Calculated properties

CaCuPtSi₂ in I-4m2, no. 119 (-1.2% (001) biaxial strain) was studied in PET-OMAD-S (machine-learned potential), where its ΔE vs. the undeformed cell equals 2.087 meV per atom and its avg. in-plane stress (+ = tension) equals -1.526 GPa.